First-principles data

rev-vdW-DF2 run on the reaction Ni(tmeda)(C2H4)Cl* → Ni(tmeda)Cl* + C2H4* on Al-terminated NiAl(100), tmeda: tetramethylethylenediamine (remark: an earlier saddle may be higher; further bonds break past the saddle) finished: Ni–C distance in the transition state, breaking bond = 2.69 Å, absolute value of the transition-state imaginary frequency, frozen slab = 33 cm⁻¹, net atomic Bader charges summed over the adsorbate in the transition state = -2.81 e
rev-vdW-DF2 run on reaction NiCp2* → Ni(Cp)* + (Cp)* on Ni/Si-terminated NiSi(111) precovered with 3.9 I per nm², 1.54 nm² cell (remark: the layer rearranges into a higher form than its reference, and a lower one may exist; DFT didn't follow the whole path) finished: Ni–C distance in the transition state, breaking bond = 2.52 Å, absolute value of the transition-state imaginary frequency, frozen slab = 180 cm⁻¹, net atomic Bader charges summed over the adsorbate in the transition state = -0.74 e, ΔE_ZPE‡ for the forward reaction = -0.05 eV